1. Lu2O3 in Pnma, no spin: PBE density 9.80 g/cm³, cohesive energy 6.95 eV/atom [experimental value: Lu2O3 (bcc, Ia-3): density = 9.42 g/cm³]
2. CaYAsTe in P21/m: PBE density 4.82 g/cm³, energy above competing phases 88 meV/atom, cohesive energy 4.39 eV/atom
3. Sb2Te3 in Pmmn: r2SCAN+D4 density 6.77 g/cm³, states at Fermi level 0.502 per eV per atom [experimental value: Sb2Te3 (R-3m): density = 6.44 g/cm³ (298 K)]
4. Ag3BiS3 in R-3: r2SCAN+D4 density 6.16 g/cm³, energy above competing phases 110 meV/atom
5. Na3(HSO4)(SO4)·2H2O in P1: r2SCAN density 2.20 g/cm³, cohesive energy 4.01 eV/atom
6. NaGe2N3 in Cc: r2SCAN density 4.82 g/cm³, cohesive energy 4.09 eV/atom
7. AlCrF6 in Imma: r2SCAN density 2.65 g/cm³, energy above competing phases 23 meV/atom, cohesive energy 5.01 eV/atom
8. Mo3S4 in P-1: r2SCAN density 6.08 g/cm³, cohesive energy 4.85 eV/atom, states at Fermi level 0.30 per eV per atom [experimental value: Mo3S4 (R-3): density = 5.2 g/cm³ (X-ray density from lattice parameters)]
9. trirutile ZnSb2O6: PBE density 6.32 g/cm³, energy above competing phases -107 meV/atom, cohesive energy 4.16 eV/atom [experimental value: density = 6.73 g/cm³ (ordoñezite, calculated from X-ray cell)]
10. CaMn2O4 in Fddd: r2SCAN+U density 4.30 g/cm³ [experimental value: CaMn2O4 (marokite, Pbcm): density = 4.63 g/cm³ (calculated from X-ray cell)]
11. CsCu4S3 in P4/mmm: r2SCAN density 5.31 g/cm³, energy above competing phases 9 meV/atom, cohesive energy 3.67 eV/atom, states at Fermi level 0.49 per eV per atom
12. Mn2NiHg2 in I4/mmm: r2SCAN density 11.21 g/cm³, cohesive energy 2.44 eV/atom, states at Fermi level 0.449 per eV per atom
13. EuPdZn in Pnma: r2SCAN density 8.55 g/cm³, cohesive energy 3.24 eV/atom, states at Fermi level 0.56 per eV per atom
14. Y2C3 in I-43d: PBE density 5.07 g/cm³, energy above competing phases 43 meV/atom, cohesive energy 6.67 eV/atom, states at Fermi level 0.27 per eV per atom [experimental value: density = 5.09 g/cm³ (Pu2C3 type, X-ray density; prepared at 70 kbar, 1300 C, X-ray diffraction)]
15. SrCa5P4 in P2/m: LAK density 2.45 g/cm³, energy above competing phases 15 meV/atom
16. Ba2RhIrN2 in P-3m1: r2SCAN+rVV10 density 6.46 g/cm³, energy above competing phases 13 meV/atom, cohesive energy 5.20 eV/atom
17. ErHTe in P-6m2: r2SCAN+rVV10 density 8.80 g/cm³, energy above competing phases -95 meV/atom
18. FeNiP in Pnma: PBE density 7.31 g/cm³, energy above competing phases 6 meV/atom, cohesive energy 4.88 eV/atom, states at Fermi level 0.39 per eV per atom
19. WBe2C2 in P63/mmc: r2SCAN density 9.29 g/cm³, energy above competing phases 28 meV/atom, cohesive energy 6.37 eV/atom
20. LiB3CO3 in C2: r2SCAN density 2.79 g/cm³, energy above competing phases 122 meV/atom, cohesive energy 6.27 eV/atom
21. RhPdBi4 in Cm: r2SCAN density 11.31 g/cm³, energy above competing phases 45 meV/atom, cohesive energy 3.28 eV/atom, states at Fermi level 0.50 per eV per atom
22. RbTlTe in Pnma: r2SCAN+rVV10 density 5.90 g/cm³, cohesive energy 2.69 eV/atom
23. Rh5PtB2 in Pmn21: r2SCAN density 12.51 g/cm³, energy above competing phases 33 meV/atom, cohesive energy 5.87 eV/atom, states at Fermi level 1.01 per eV per atom
24. GaCrO3 in R-3: r2SCAN+U density 5.81 g/cm³, energy above competing phases 13 meV/atom